First-principles data

| Formula | Symmetry | Functional | Solar absorptance αs (flat surface) [%] | Plasmonic figure of merit −ε′/ε″ at 633 nm | Reflectance at 633 nm [%] | Visible light transmission (VLT) at 10 nm film thickness [%] | Difference in reflectivity between polarization directions at a wavelength of 633 nm [points] | Intermediate-to-maximum principal plasma frequency ratio |
|---|---|---|---|---|---|---|---|---|
| ScTiPt₂ | Fm3̄m | r2SCAN | 37 | 1.28 | 70 | 59 | 0 | 1 |